Relaxed structures from a DFT study of the aqueous oxidation of the Si-Si bond of SiH(OSiH3)(SiH3)-SiH3 (a cluster model of silicon's native oxide) by H2O2 with HCl; 3 further explicit waters, its parts already together

They can include metastable forms and fragments. Learned potentials proposed many of the starting structures.

The reactants' complex (1 Cl, 19 H, 6 O and 4 Si atoms, singlet), relaxed in B3LYP-D4 in a continuum of water:
30
pbc="F F F"
Si 2.515 0.087 1.235
O 1.293 -0.842 0.579
Si 1.278 -2.238 -0.365
Si 0.437 -3.989 0.957
Si -0.026 -1.849 -2.28
O -1.286 -0.005 1.087
O -1.172 0.911 2.188
Cl 0.183 3.514 1.217
O -1.985 1.31 -1.062
O -2.678 3.57 -0.078
O 0.352 2.179 -1.618
H 2.88 1.161 0.285
H 3.689 -0.786 1.478
H 2.018 0.656 2.504
H 2.683 -2.525 -0.765
H 0.407 -5.249 0.169
H -0.946 -3.665 1.397
H 1.287 -4.188 2.161
H 0.05 -3.045 -3.16
H 0.471 -0.663 -3.024
H -1.444 -1.622 -1.901
H -0.359 -0.329 0.95
H -0.749 1.725 1.793
H 1.041 1.499 -1.681
H -1.784 0.751 -0.241
H -2.385 2.188 -0.7
H -1.835 3.71 0.42
H -3.372 3.529 0.598
H 0.487 2.616 -0.741
H -1.05 1.588 -1.402

The products' complex (1 Cl, 19 H, 6 O and 4 Si atoms, singlet), relaxed in B3LYP-D4 in a continuum of water:
30
pbc="F F F"
Si -3.46 0.961 0.313
O -1.805 1.128 0.283
Si -0.619 1.931 -0.546
Si 0.753 3.015 1.014
Si -0.084 -0.49 -2.396
O 1.93 -1.242 1.309
O 0.245 0.8 -1.391
Cl -1.414 -3.648 0.802
O -0.524 -0.891 1.898
O 2.836 0.575 -0.292
O 1.561 -3.434 0.034
H -3.76 -0.469 0.541
H -4.015 1.414 -0.984
H -4.007 1.781 1.418
H -1.279 2.839 -1.515
H 1.242 2.044 2.025
H -0.073 4.048 1.693
H 1.905 3.675 0.35
H -0.227 0.005 -3.785
H -1.337 -1.145 -1.96
H 1.059 -1.422 -2.298
H 0.953 -1.002 1.553
H 2.064 0.722 -0.876
H 1.854 -2.118 0.771
H -0.893 -1.749 1.561
H -0.972 -0.197 1.376
H 2.306 -0.527 0.686
H 3.546 0.256 -0.871
H 0.592 -3.571 0.212
H 1.624 -3.287 -0.924

An intermediate (1 Cl, 19 H, 6 O and 4 Si atoms, singlet), relaxed in B3LYP-D4 in a continuum of water:
30
pbc="F F F"
Si -2.681 0.599 -0.597
O -1.181 0.456 0.126
Si 0.224 1.263 -0.511
Si 0.972 3.23 0.544
Si 1.484 0.402 -2.309
O 1.245 0.525 2.05
O 1.307 0.156 0.636
Cl -0.824 -3.427 2.615
O -1.057 -0.487 2.492
O 1.005 -2.348 0.483
O -0.262 -2.881 -1.689
H -3.571 -0.289 0.188
H -2.628 0.135 -2.003
H -3.19 1.987 -0.535
H -0.68 2.022 -1.526
H 2.336 3.168 1.137
H 0.036 3.655 1.625
H 0.981 4.332 -0.461
H 2.09 1.591 -2.977
H 0.581 -0.236 -3.309
H 2.585 -0.561 -2.025
H -0.104 -0.18 2.62
H 1.105 -1.307 0.587
H 2.144 0.322 2.361
H -1.048 -1.507 2.539
H -1.211 -0.196 1.516
H 0.422 -2.712 1.221
H 0.514 -2.536 -0.396
H -0.907 -2.199 -1.939
H 0.317 -2.977 -2.463
